DFT results

compound; symmetry; case; lab value; theory; remark; result
triclinic CdCu2GeS2Te2; P1; -; -; mTASK; -; theoretical band gap 0.8 eV
monoclinic Zn5Au6Mg; C2/m; neutral vacant Zn site (site 2 of 3), 24-atom cell, from the pure elements; -; r2SCAN+SOC; doubtful: it includes the strain energy of another functional's geometry; ΔEf 0.6 eV
tetragonal CdLiCsSe2; I-4m2; -; -; N12; -; Debye characteristic temperature from elastic data 181.3 K
orthorhombic Al5Ru6Nb(001); Immm; 12.7 Å film; -; r2SCAN+SOC; -; near-Fermi-level density of states (DOS, window half-width ≈ 0.2 eV) 0.741 states/eV per atom
trigonal AgIr2Mg6; P-3m1; substitutional Al on the Mg site (next to 4 Ir and 10 Mg), 1 in 24; -; OFR2; -; near-Fermi-level density of states (DOS, window half-width ≈ 0.4 eV) 0.402 states/eV per atom
monoclinic CuAuF6; C2; -; -; r²SCAN; doubtful: the gap is so narrow that the bands may be crossed or inverted; theoretical band gap 0.0 eV
trigonal ZnS; P3m1; -; ZnS (phase not stated): band gap = 3.6 eV (bulk); PBEsol; -; "theoretical widest band gap in the vicinity of the Fermi level 2.120 eV; theoretical ε(lowest unoccupied) − ε(highest occupied) 2.120 eV"
hexagonal Cu2V; P6/mmm; -; -; PBEsol; -; Debye characteristic temperature from elastic data 478.6 K
Y4ZnC2Bi; P-6m2; (11-20) surface, 3.6 Å film; -; PBEsol; -; near-Fermi-level density of states (DOS, window half-width ≈ 0.2 eV) 0.516 states/eV per atom
orthorhombic Al2SrSe4; Cccm; substitutional Hg on the Al site, 1 in 16; -; optPBE-vdW; -; "theoretical widest band gap in the vicinity of the Fermi level 2.675 eV; theoretical ε(lowest unoccupied) − ε(highest occupied) 0.000 eV"
monoclinic AgRhTe4(100); P2/m; 20.5 Å film; -; r²SCAN; -; "average nearest-neighbor distance 2.669 Å; geometric slab thickness excluding atomic radii 19.08 Å; minimum nearest-neighbour distance 2.605 Å"
monoclinic AgPdCaBa; C2; -; -; LDA; -; near-Fermi-level density of states (DOS, window half-width ≈ 0.4 eV) 0.502 states/eV per atom